| Compound | System | Theory | Remark | Shift of the onset of the O K-edge absorption (relative to the same atom without the defect) [eV] | Shift of the centroid of the O K-edge absorption (relative to the same atom without the defect) [eV] |
|---|---|---|---|---|---|
| InGaZnO4 in the amorphous phase | O atom (neighbours Zn at 2.02 Å (which has 3 O), Zn at 2.03 Å (4 O), In at 2.16 Å (6 O), In at 2.17 Å (6 O); 2.52 Å from the defect) at an O vacancy (charge 0; the missing O was bonded to 1 Ga and 2 Zn; nearest metals Ga at 1.5 Å, Zn at 1.5 Å, Zn at 2.2 Å, Ga at 3.2 Å and Ga at 3.6 Å) | r2SCAN with half a core hole | such values missed their lab check; a learned potential made the glass | 0.06 | -0.29 |